DFT results

Zn<sub>6</sub>SSe<sub>2</sub>Te<sub>3</sub> (Pm)
functional: r2SCAN-L
calculated band gap: 1.27 eV

Sc<sub>3</sub>InN<sub>4</sub> (Cmmm)
functional: HSE06 hybrid DFT
calculated band gap: 1.85 eV

Ta<sub>4</sub>Rh (I4/m)
functional: HSE06 hybrid DFT
calculated band gap: 0.00 eV

AgPdZn<sub>2</sub> (P4/mmm)
functional: HSE06 hybrid DFT
calculated band gap: 0.00 eV

Mg<sub>2</sub>Pb<sub>2</sub>SSe<sub>3</sub> (P3m1), with the lattice vectors of Mg<sub>2</sub>Hg<sub>2</sub>SSe<sub>3</sub>
functional: HSE06 hybrid DFT
calculated band gap: 1.01 eV

In2GaNSb2 (P3m1), +3% biaxial strain in the (11-20) plane
functional: OFR2
calculated band gap: 0.00 eV

Ti<sub>6</sub>O (P-31m), under biaxial strain of +2% in the (11-20) plane
functional: HSE06 hybrid DFT
calculated band gap: 0.00 eV

Na<sub>2</sub>CaSnSTe<sub>3</sub> (Cm), under biaxial strain of +1% in the (100) plane
functional: HSE06 hybrid DFT
calculated band gap: 1.83 eV

SrWO4 (I41/a), on the lattice of BaWO4
functional: HSE06 hybrid DFT
calculated band gap: 6.10 eV

CaNi2Si (R-3m)
functional: WC
calculated band gap: 0.00 eV

SrAuCuGe<sub>2</sub> (I-4m2)
functional: HSE06 hybrid DFT
calculated band gap: 0.00 eV

Ta<sub>2</sub>VN<sub>3</sub> (P6<sub>3</sub>/mmc)
functional: HSE06 hybrid DFT
calculated band gap: 0.00 eV

Y2ScIn3Se6 (C2/m)
functional: HSE06 hybrid DFT
calculated band gap: 1.03 eV

Pd<sub>5</sub>AgTe (P4/mmm)
functional: HISS
calculated band gap: 0.00 eV

ScCd<sub>3</sub>AlO<sub>6</sub> (R3m), external pressure of 12 GPa
functional: optB88-vdW
calculated band gap: 0.78 eV

CsRbLi<sub>2</sub>Zn<sub>2</sub>O<sub>4</sub> (C222), -1% uniaxial strain parallel to [001]
functional: DSH
calculated band gap: 5.78 eV

W3MoO8 (Pmm2)
functional: HSE06+D3(BJ)
calculated band gap: 1.25 eV

BaTa<sub>2</sub>P<sub>2</sub> (I4/mmm), with the lattice vectors of BaV<sub>2</sub>P<sub>2</sub>
functional: DFT-LDA
calculated band gap: 0.00 eV

PbS<sub>2</sub> (P6<sub>3</sub>mc)
functional: HSE06+D3(BJ)
calculated band gap: 0.76 eV

AlYSn<sub>2</sub> (I4/mmm)
functional: HSE06 hybrid DFT
calculated band gap: 0.00 eV

InGaNAs (R3m), under biaxial strain of -3% in the (0001) plane
functional: DFT-LDA
calculated band gap: 0.00 eV

GaAl4AsSb4 (R3m)
functional: HISS
calculated band gap: 0.75 eV

B8 BaO
functional: CAM-B3LYP
calculated band gap: 6.92 eV
observed: BaO (cubic, Fm-3m): band gap = 3.8 eV (300 K)

rock-salt SrS (Fm-3m), -0.8% uniaxial strain parallel to [111]
functional: DD-r2SCANH
calculated band gap: 4.12 eV
observed: unstrained SrS (Fm-3m): band gap = 4.1 eV (298 K)

In2Ga3N3As2 (R3m)
functional: HSE06 hybrid DFT
calculated band gap: 0.00 eV

Ni<sub>2</sub>AuCd (P4/mmm), +1% uniaxial strain parallel to [100]
functional: HSE06 hybrid DFT
calculated band gap: 0.00 eV

NiCu<sub>2</sub>Ag<sub>2</sub> (Cm)
functional: mBEEF
calculated band gap: 0.00 eV

ZrCuAuZn (F-43m)
functional: HSE06 hybrid DFT
calculated band gap: 0.00 eV

Cd<sub>2</sub>SSe (Pmn2<sub>1</sub>)
functional: r2SCAN meta-GGA
calculated band gap: 1.19 eV

RbKZn<sub>2</sub>As<sub>2</sub> (P-3m1)
functional: M06-SX
calculated band gap: 1.00 eV

LiScC (F-43m), [111] axis strained by +2%, remaining dimensions unchanged
functional: DFT-LDA
calculated band gap: 0.90 eV

MgZr<sub>2</sub>Ti (P4/mmm)
functional: PBEsol+DMFT
calculated band gap: 0.00 eV